Calculated properties

With r²SCAN+rVV10, we obtain for one triplet O2 molecule in glassy Nb2O5 (at one cell's bottleneck, in a ring of 7 Nb and 7 O atoms, centred 2.05 Å from the nearest atom of the undisturbed glass, closest contact O to O 2.31 Å, at the transition state) (remark: a learned potential made the glass; bonds of the glass change; the search can miss sites where the gas takes an electron or reacts) a Bader charge of the molecule of -0.06 e, a share of the free molecule's spin that stays on it of 0.95, a bond length in the molecule of 1.220 Å, a largest displacement of an atom of the glass of 0.42 Å and a strain energy of the glass of 0.61 eV.
Calculations on one N2 molecule in Si44O66 model of amorphous SiOₓ with x = 1.5 (at rest in the deepest energy well of a single cell, centered 3.05 Å from the closest atom of the undisturbed matrix, with a closest contact of 2.95 Å between N and O) with r²SCAN+rVV10 (remark: the glass is a bond-switching model) yield a Bader charge of the molecule of -0.01 e, a bond length in the molecule of 1.112 Å, a largest displacement of an atom of the glass of 0.10 Å and a strain energy of the glass of 0.01 eV.
Calculations on one HF molecule in glassy GeS2 (at one cell's bottleneck, in a ring of 8 Ge and 8 S atoms, centred 2.41 Å from the nearest atom of the undisturbed glass, closest contact H to S 1.97 Å, at the transition state) with r²SCAN+rVV10 (remark: a learned potential made the glass) yield a Bader charge of the molecule of -0.09 e, a bond length in the molecule of 0.959 Å, a largest displacement of an atom of the glass of 0.51 Å and a strain energy of the glass of 0.21 eV.
Calculations on one HF molecule in glassy GeO2 (saddle point at a single cell's diffusion bottleneck, whose center is 1.33 Å from the closest atom of the guest-free glass, closest contact d(H–O) = 1.31 Å) with r²SCAN+rVV10 (remark: a learned potential made the glass; the gas reacts beyond the saddle; one of the path's saddles is unconfirmed, so the barrier may be too low) yield a Bader charge of the molecule of -0.04 e, a bond length in the molecule of 1.041 Å, a largest displacement of an atom of the glass of 1.20 Å and a strain energy of the glass of 1.10 eV.